Computed values

DFT-r2SCAN predicts that Hf3 Y2 Zn2 (R3m) has a mean ε2 over 800–2500 nm (interband only, no Drude term) of 38.
DFT-r2SCAN predicts that Ru6 Sc5 Ta1 (Cmmm) has a mean ε2 over 800–2500 nm (interband only, no Drude term) of 11.
DFT-r2SCAN gives La4 Ru1 Sn2 (C2/m) a mean ε2 over 800–2500 nm (interband only, no Drude term) of 27.
DFT-r2SCAN predicts that B6 Ta2 Ti1 V2 (Cmmm) has a mean ε2 over 800–2500 nm (interband only, no Drude term) of 39.
DFT-r2SCAN predicts that C1 Pd1 Zr2 (Cmcm) has a mean ε2 over 800–2500 nm (interband only, no Drude term) of 32.
r²SCAN+rVV10 gives La3TiSb5 (P63/mcm) a mean ε2 over 800–2500 nm (interband only, no Drude term) of 21.
DFT-r2SCAN gives Gd1 P2 Tc2 (I4/mmm) a mean ε2 over 800–2500 nm (interband only, no Drude term) of 23.
DFT-r2SCAN predicts that ZrIrPdGa (I-4m2) has a mean ε2 over 800–2500 nm (interband only, no Drude term) of 33.